cubic BaTiO3 / DFT (PBE) / computed direct band gap 1.903 eV; vs experiment: band gap 3.41 eV (thermal gap from high-temperature equilibrium conductivity (above 600 C), conductivity minimum vs PO2)
NaInGeS4 (space group P63, no. 173), under an applied pressure of 8 GPa / PBE0 / computed direct band gap 3.259 eV
Cd3Mg3S5Se (space group P3m1) / HSE06@PBE / computed direct band gap 2.645 eV
SrBaHf2O6 (space group P4/mmm, no. 123) / vdW-DF-cx / computed direct band gap 3.853 eV